With DFT-PBEsol, we obtain for orthorhombic Cu2LiKBr4 (001) (space group I222) (12.5 Å film) a surface energy γ of 0.09 J/m^2.
With DFT-HSE06, we obtain for cubic RhMnTiGe (110) (space group F-43m) (10.5 Å film) (remark: doubtful) a work function of 4.49 eV.
With DFT-r2SCAN, we obtain for Zn substituting for Al (Zn_Al) in hexagonal Al2Pt3Zr (space group P6_3/mmc) (1 in 12) a density of electronic states g(E) within roughly 0.4 eV on either side of the Fermi level of 0.360 states/eV per atom.
Calculations on monoclinic Al4CdAs4Se (space group Cm) with TM yield an onset energy of strong light absorption (abs. coeff. 10/μm) of 2.778 eV, a reflectance R at λ = 589 nm of 30.47 %, a refractive index at 589 nm of 3.464, an extinction coefficient k at 589 nm of 0.018, a refractive index at 193 nm of 1.392 and an extinction coefficient k at 193 nm of 2.515.
With vdW-DF, we obtain for trigonal CuNiCo4 (space group P3m1) a magnetic moment of 1.16 μB per atom.
Calculations on a neutral Na vacancy (V_Na) (site 2 of 2) in monoclinic InBiNa2Se4 (space group P2/m) (32-atom cell) with DFT-HSE06 (remark: doubtful) yield a total spin magnetic moment of the cell of 0.249 μ_B and a largest local spin magnetic moment μ_spin of 0.017 μ_B.
Calculations on cubic tin dioxide (space group Pa-3) with DFT-HSE06 yield a calculated maximum gap around the Fermi energy of 2.671 eV and a calculated HOMO-LUMO gap of 2.671 eV. In the lab, SnO2 (tetragonal, P42/mnm) shows a band gap of 3.6 eV.
Calculations on orthorhombic Pt3Co2 (space group Fmmm) with DFT-r2SCAN yield a magnetic moment of 1.05 μB per atom.